Computed values

crystal & case & method & remark & result \\
\hline
amorphous HfO$_{2}$ with a surface fluorine density of 6.7 nm⁻² & N atom (bonded to 2 C and Hf, and to Hf of the surface; one of 2 alike) of intact adsorbed Hf(NMe2)4, at a coverage of 0.84/nm² & HSE06 ΔSCF on r2SCAN+rVV10 geometries & not checked against measurements; one small patch, and a learned potential made the glass; the surface is metastable, as it has a lower form & N 1s XPS chemical shift vs. N bonded to 2 C and one Hf in gaseous tetrakis(dimethylamido)hafnium 1.21 eV \\
bare AlN (10$\bar{1}$0) substrate & N atom (in C2H6N; bonded to 2 C, and to 2 Al of the surface) of reacted Ta(NMe2)5 (split into C8H24N4Ta (on Al and N) and C2H6N (on Al)), at a coverage of 0.59/nm² & HSE06 ΔSCF on r2SCAN+rVV10 geometries & not checked against measurements; other products may be lower & ΔBE(N 1s) referenced to N with 2 C neighbors and one Ta neighbor in gaseous Ta(NMe2)5, 5-atom average 0.12 eV \\
h-boron nitride & Be at the B position, at the measured lattice, charge -1, atom: N with 2 B at 1.40 Å and 1 Be at 1.55 Å, 1.5 Å from the defect & r2SCAN ΔSCF & such values missed their lab check & N 1s core-electron binding energy shift (ΔCEBE) relative to the pristine lattice -2.51 eV; initial-state component of the nitrogen 1s XPS chemical shift, referenced to the defect-free host -2.52 eV; final-state term of the N 1s CLS (referenced to the defect-free bulk) 0.01 eV \\
hydroxylated α-cristobalite SiO$_{2}$(101) (single silanols, 4.9 OH/nm²) & N atom (in C4H11N2Sb; bonded to 2 C and Sb) of the adsorbed product of the step O-Sb(NMe2)2* + H → O-Sb(NMe2)(NMeCH2)* + H2 (earlier: Sb(NMe2)3 binds at O-H and loses NMe2 as HNMe2), at a coverage of 0.61/nm² & PBEsol ΔSCF on r2SCAN+rVV10 geometries & not checked against measurements; the product may have lower forms; less sure, as electrons probably drifted into a level that the hole pulls down & core-level N 1s binding-energy shift (relative to N bonded to 2 C and Sb in gaseous Sb(NMe2)3) 1.41 eV \\
SiO$_{2}$ on the Si$_{3}$N$_{4}$ substrate & N atom (bonded to 3 Si at 1.75 to 1.90 Å; 3.2 Å from the defect's centre; 3.1 Å into the amorphous Si3N4 from the interface) at an O vacancy (charge 0; 0.3 Å into the amorphous Si3N4 from the interface) in a stack & HSE06 ΔSCF & atoms' shifts narrowly missed their lab check; one small model of the interface & ΔE$_{B}$(N 1s) referenced to the average line position inside the a-Si$_{3}$N$_{4}$ layer without the defect 0.42 eV \\
bare Ge(100), with buckled dimers (p(2×2)) & N atom (in C6H18N3Sn; bonded to 2 C and Sn) of the adsorbed product of the step Sn(NMe2)4 → Sn(NMe2)3* + NMe2*, coverage 0.78 per nm² & PBEsol ΔSCF on r2SCAN+rVV10 geometries & not checked against measurements; the product may have lower forms & ΔE$_{B}$(N 1s) vs. gas-phase Sn[N(CH3)2]4 (N bonded to 2 C and Sn) -0.14 eV \\